Calculated properties

According to RPBE + harmonic transition-state theory on rescaled rev-vdW-DF2 geometries and vibrations, inward diffusion of N at the ferromagnetic Ni(111) surface (2.1 N atoms/nm², from its most stable site on the surface to that up to 2.15 Å deep) (remark: the same calculation in rev-vdW-DF2 missed its lab check) has a log10 of the rate constant in s⁻¹ (200 °C) of 0.1, a log10 of the rate constant in s⁻¹ (300 °C) of 2.3 and a log10 of the rate constant in s⁻¹ (400 °C) of 3.9.

At the r2SCAN+rVV10 level, the band of the symmetric C-H stretch of CH3 bonded to three Ru (one mode per cell) at the reacting site after the step InMe3 → InMe2* + Me* on bare (0001)-oriented Ru (in-plane cell area of 1.0 nm²) (remark: the product may have lower forms) shows a mean length of the stretching bonds of 1.117 Å and a Cartesian force constant between the bond's two atoms (along the bond) of 24.6 eV/Å².

According to RPBE + harmonic transition-state theory on rescaled r2SCAN geometries and vibrations, Br_i diffusion in titanium monosilicide (TiSi) (Pnma, orthorhombic) (Br on the Si site with that atom kicked out in the ground state, along the fastest diffusion direction, [010], at 1 bar Br2, assuming a dilute solution and no compound formation) (remark: not checked against measurements; the lowest interstitial has a host atom off its site, which may take a high barrier to reach; in the undisturbed crystal it would dissolve less, bind to vacancies more strongly and perhaps move faster; the small cell strains the interstitial, raising its energy; the small cell strains the saddle, raising its energy; one saddle of the network is mostly a move of host atoms, with an assumed prefactor; reaching this path from the most stable site may cost more) has a log10 of the permeability in atoms/(m s) (100 °C) of -89.5, a log10 of the permeability in atoms/(m s) (400 °C) of -42.1 and a log10 of the permeability in atoms/(m s) (800 °C) of -20.0.

At the PBEsol ΔSCF on r2SCAN+rVV10 geometries level, a C atom (in a molecule with no bond to the surface; bonded to 3 H and C; one of 3 alike) of intact adsorbed (3-aminopropyl)triethoxysilane on hydroxylated α-Al2O3(0001), with 15.3 bridging OH per nm² (coverage 0.73 per nm²) (remark: its lab check passed, but had no case like this) shows a core-level C 1s binding energy (from the vacuum level of the adsorbate-free surface, calibrated to one measured line) of 290.03 eV.

According to r2SCAN meta-GGA, V_O defect in the interface region of a-ZrO2 on a-Al2O3 (at a depth of 5.2 Å in amorphous Al2O3 from interface 1) (remark: one site in one model; a metastable level in HSE06; a nearby site is lower; a lower state of another sort isn't counted; a lower structure may be missing; the same calculation in HSE06 missed its lab check) has a transition level above valence band of amorphous ZrO2 (+2/+1) of 1.92 eV.

According to PBEsol on HSE06 geometries, the complex formed by a substitutional N impurity at the O site and an Y vacancy defect in cubic yttrium oxide (charge -1, spin 1/2, on the Y site with 6 O at a mean 2.28 Å, about C1 symmetry, nucleus: Y with 5 O at 2.14 to 2.29 Å, 3.48 Å from the atom with the most spin) (remark: this charge is never the stable one) has a net spin on the atom (in its Voronoi cell) of 0.007 electrons.

At the HSE06+D3(BJ)//r2SCAN+rVV10 level, a 6-atom Sn cluster on bare β-Si3N4(0001) (unreacted with the surface) (remark: the same calculation in r2SCAN+rVV10 missed its lab check; the surface is metastable, as it has a lower form) shows an energy of the heaped or upright form less the flat-lying form of 1.88 eV.

According to HSE06-D3(BJ)//r2SCAN+rVV10 with a CCSD(T) cluster correction, the reaction SnH3* + H* → SnH2* + H2(g) (elimination from an adsorbed fragment; the group's H leaves with the other site's H) at two bonded surface atoms (Ge-SnH3 and Ge-H) on otherwise H-passivated Si(110) surface (in-plane supercell area of 1.25 nm²) (remark: not checked against measurements; the path's product lies well above the lowest) has a reverse barrier (from the adsorbed products) of 0.33 eV.